compound, space group, case, lab value, functional, remark, E_surf [J/m^2]
B2 CoAl, Pm-3m, "(110) surface, 12.0 Å film", -, vdW-DF-cx, doubtful: it includes the strain energy of another functional's geometry, 2.55
rhombohedral NiPt, R-3m, "(10-10) face, 6.3 Å film", -, GGA-PBE, -, 1.90
CoAuPb4, I422, "(100) surface, 13.8 Å film", -, SevenNet-l3i5 (machine-learned potential), -, 0.14
orthorhombic Pt2GeSi, Pmc21, "(010) face, 6.1 Å film", -, PET-OMat-S (machine-learned potential), -, 1.45
orthorhombic ThFe2CSi, Cmcm, "(100) face, 7.7 Å film", -, r²SCAN, doubtful: it includes the strain energy of another functional's geometry, 2.17
MoSi2-type AlAu2, I4/mmm, "(001) face, 8.8 Å film", -, r²SCAN, doubtful: it includes the strain energy of another functional's geometry, 1.28
monoclinic GaAl, Cm, "(010) face, 5.9 Å film", -, GGA-PBEsol, -, 0.86
rutile vanadium dioxide, P42/mnm, "(001) face, 5.7 Å film", -, GGA-PBE, -, 0.97
L11 PtCu, -, "(11-20) face, 8.2 Å film", -, MACE-MPA-0 (machine-learned potential), -, 1.87
trigonal HfNbCN, P3m1, "(11-20) face, 6.2 Å film", -, GGA-PBE, doubtful: it includes the strain energy of another functional's geometry, 3.07
CuInO2, R3m, "(11-20) surface, 6.9 Å film", -, r²SCAN, doubtful: it includes the strain energy of another functional's geometry, 0.81
Pt2Al3, P-3m1, "(0001) surface, 5.2 Å film", -, GGA-PBE, -, 1.38
monoclinic CdHg4ZnSe6, Cm, "(010) face, 19.2 Å film", -, r²SCAN, doubtful: it includes the strain energy of another functional's geometry, 0.19
monoclinic Cd3ZnSe4, Cm, "(010) face, 10.5 Å film", -, PBEsol+D3(BJ), doubtful: it includes the strain energy of another functional's geometry, 0.58
Zr2AlN MAX phase, -, "(10-10) face, 5.6 Å film", -, GGA-PBE, -, 1.93
orthorhombic TiNbSi4, Pmma, "(100) face, 7.1 Å film", -, LDA, doubtful: it includes the strain energy of another functional's geometry, 1.89
B11 ZrAg, P4/nmm, "(100) surface, 8.6 Å film", -, PET-OMat-S (machine-learned potential), -, 1.54
orthorhombic In2PBr, Pmn21, "(100) face, 8.3 Å film", -, RPBE, doubtful: it includes the strain energy of another functional's geometry, -0.07
rhombohedral elemental silver, R-3m, "(11-20) face, 8.6 Å film", Ag (Fm-3m): mean surface energy 1.14 J/m², SCC-DFTB (tight binding), -, 1.22
orthorhombic Zr3WRu2Si3, Amm2, "(010) face, 11.9 Å film", -, r²SCAN, doubtful: it includes the strain energy of another functional's geometry, 2.63
silicon-II, -, "(001) face, 7.9 Å film", Si (Fd-3m): surface energy 1.24 J/m², LDA, -, 1.13
gallium(III) arsenide, -, "(110) face, 4.1 Å film", "surface energy 0.73 J/m² (single crystal, (110) face, indentation bend fracture)", GGA-PBEsol, doubtful: it includes the strain energy of another functional's geometry, 0.59
tetragonal AgNiIn, I4mm, "(100) face, 7.9 Å film", -, LDA, -, 1.66
monoclinic Mn2Fe3, C2/m, "(100) face, 10.4 Å film", -, WC, doubtful: it includes the strain energy of another functional's geometry, 3.58
rock-salt strontium telluride, -, "(110) face, 7.0 Å film", -, GGA-PBEsol, -, 0.69
orthorhombic HfNb3N4, Imm2, "(100) face, 6.0 Å film", -, r²SCAN, doubtful: it includes the strain energy of another functional's geometry, 2.60
tetragonal hafnium dioxide, -, "(100) face, 3.6 Å film", -, GGA-PBE, doubtful: it includes the strain energy of another functional's geometry, 0.87
bcc indium, -, "(001) face, 11.5 Å film", "In (I4/mmm): mean surface energy 0.674 J/m² (high temperature, near melting point)", GGA-PBE, -, 0.39
tetragonal CdZn4Se5, I-4m2, "(100) face, 6.0 Å film", -, PET-OMat-S (machine-learned potential), -, 0.32
B20 manganese monogermanide, -, "(001) face, 9.4 Å film", -, PET-OMat-S (machine-learned potential), -, 1.26
orthorhombic SrAg2, Imma, "(110) face, 4.1 Å film", -, PET-OMAD-S (machine-learned potential), -, 0.80
hexagonal AgCuAl2, P-6m2, "(11-20) face, 7.1 Å film", -, GGA-PBE, doubtful: it includes the strain energy of another functional's geometry, 0.86